DFT results

- InZr3N2 (P63/mmc): r²SCAN plasma frequency along the a axis 2.7 eV, Drude plasma energy ħω_p in the c direction 2.6 eV
- orthorhombic RbH2PO2 (Pnma), n-type conduction: r2SCAN with spin–orbit coupling S at carrier concentration 1e+18 cm⁻³ and T = 900 K -729 uV/K, S at carrier concentration 1e+19 cm⁻³ and T = 900 K -530 uV/K, S at carrier concentration 1e+20 cm⁻³ and T = 900 K -333 uV/K, S at carrier concentration 1e+21 cm⁻³ and T = 900 K -147 uV/K
- Zn3InAlO6 (R3m), electrons: HSE06 with spin–orbit coupling maximum PF/τ at 300 K 2.3 ×10¹⁰ W/(m K² s), maximum PF/τ at 600 K 6.0 ×10¹⁰ W/(m K² s), maximum PF/τ at 900 K 10 ×10¹⁰ W/(m K² s)
- MgTiNi2Bi2 (I-42d), at 300 K: r²SCAN median heat-carrier MFP 62 nm, thermal-conductivity-weighted median phonon group velocity 2.2 km s⁻¹, median lifetime of heat-carrying phonons 24 ps
- orthorhombic ZnGaON (Pmc2_1): r²SCAN highest linear electro-optical (Pockels) coefficient 2.10 pm/V, maximum n³r 23.7 pm/V, maximum electro-optic figure of merit n³r/ε (ε along the field) 2.26 pm/V
- double perovskite La2ZnTiO6, holes: HSE06 with spin–orbit coupling S at carrier concentration 1e+18 cm⁻³ and T = 600 K 731 uV/K, S at carrier concentration 1e+19 cm⁻³ and T = 600 K 533 uV/K, S at carrier concentration 1e+20 cm⁻³ and T = 600 K 342 uV/K, S at carrier concentration 1e+21 cm⁻³ and T = 600 K 177 uV/K
- monoclinic Nd2CoPtO6 (P2_1/c), at a temperature of 600 K: r2SCAN+U lattice thermal conductivity κL 2.8 W/(m·K), kL (no isotope scattering) 2.8 W/(m·K), lattice thermal conductivity at a crystallite size of 100 nm 2.3 W/(m·K), phononic thermal diffusivity 0.89 mm²/s, heat capacity at constant volume (Cv) 3.17 MJ/(m³ K), anharmonic phonon line width in % of frequency (heat-capacity-weighted average) 4.7
- trigonal BaSb2O6 (P-31m), holes: r2SCAN with spin–orbit coupling S at carrier concentration 1e+18 cm⁻³ and T = 900 K 896 uV/K, S at carrier concentration 1e+19 cm⁻³ and T = 900 K 697 uV/K, S at carrier concentration 1e+20 cm⁻³ and T = 900 K 499 uV/K, S at carrier concentration 1e+21 cm⁻³ and T = 900 K 301 uV/K
- LaFeTeO6 (P-31c), at 600 K: r2SCAN+U intragrain lattice thermal conductivity along a for a grain size of 100 nm 2.8 W/(m·K), single-grain lattice thermal conductivity κl (b axis, 100 nm grain) 2.8 W/(m·K), lattice thermal conductivity along the c axis within a single 100 nm grain 2.3 W/(m·K)
- RbMgPO4·6H2O (Pmn21): r²SCAN (remark: signs depend on the cell's orientation) nonlinear optical coefficient d33 0.84 pm/V, nonlinear optical coefficient d32 -0.54 pm/V, nonlinear optical coefficient d31 -0.48 pm/V
- tetragonal BeZnSi2P4 (I-4), at a temperature of 600 K: r²SCAN percentage ratio of third-order to harmonic forces under classical thermal sampling 20, four-phonon scattering as a percentage of all scattering of heat-carrying phonons 11, percentage of lattice thermal conductivity from wave-like tunnelling 1
- AgBiZnO4 (Imma): r²SCAN silver phonon band centre 90 cm-1, bismuth phonon band centre 139 cm-1, zinc phonon band centre 153 cm-1, oxygen phonon band centre 376 cm-1
- rhombohedral ordered MgTe0.25Se0.75 (R3m), holes: HSE06 with spin–orbit coupling S at carrier concentration 1e+18 cm⁻³ and T = 600 K 508 uV/K, S at carrier concentration 1e+19 cm⁻³ and T = 600 K 310 uV/K, S at carrier concentration 1e+20 cm⁻³ and T = 600 K 118 uV/K, S at carrier concentration 1e+21 cm⁻³ and T = 600 K 43 uV/K
- rhombohedral NiMnF6 (R-3): r2SCAN+U 1D u_rms(Ni) at 0 K 0.040 angstrom, 1D u_rms(Mn) at 0 K 0.036 angstrom, 1D u_rms(F) at 0 K 0.061 angstrom
- β-GaS (P6_3/mmc), at a temperature of 600 K: r2SCAN+rVV10 lattice thermal conductivity κL 12 W/(m·K), kL (no isotope scattering) 13 W/(m·K), lattice thermal conductivity at a crystallite size of 100 nm 7.3 W/(m·K), phononic thermal diffusivity 6.6 mm²/s, heat capacity at constant volume (Cv) 1.86 MJ/(m³ K), anharmonic phonon line width in % of frequency (heat-capacity-weighted average) 1.2
- monoclinic Y2ScAlO6 (P2_1/c): r²SCAN ε(0) 19.5